Simulation summary

Crystal, Case, Functional, min. Al-O bond distance [angstrom], Distance from Al to its farthest bonded O neighbor [angstrom], Distance from surface Al to the bonded O atom of the adsorbate [angstrom]
pristine α-Al2O3(0001), "surface Al atom (bonded to 3 O, and to O of the adsorbate; 0.3 Å above the adsorbate-free surface's top heavy atom; one of 3 alike) beside intact adsorbed Ti(OiPr)4, coverage 0.73 per nm²", r2SCAN+rVV10, 1.71, 1.78, 1.81